DFT results

formula & case & method & remark & result \\
\hline
substitutional Ti at the Al site of the Σ5 (310)[001] symmetric tilt grain boundary in CsCl-type IrAl & solute on the most highly compressed Al site, 0.85 nm² of boundary per solute atom & DFT-r2SCAN & not checked against measurements & bulk-to-segregation-site energy difference for the solute, substitutional in bulk IrAl as reference (negative = exothermic segregation) -0.39 eV \\
Al substituting for Ir at the metastable form of the coincidence interface of IrAl(110) with O-terminated α-quartz SiO2(0001) & single antisite per 1.27 nm², domain-matched 10:6 in surface cells, rotated 0°, residual strain of 1.4% and -0.6% in the SiO$_2$ & RPBE & not checked against measurements; an idealized interface, with no sites tried inside the SiO2; the partner has distorted; the clean interface may be only metastable & E$_{seg}$,min (from a substitutional site in bulk IrAl, negative if bound) -5.08 eV \\